At the r²SCAN+U level, VMoO5 (space group No. 85) shows a formation energy per atom of -2.15 eV atom⁻¹. At the DFT-r2SCAN level, Na3Sm5Rh5Ta3O24 (space group No. 11) shows a formation energy per atom of -2.58 eV atom⁻¹.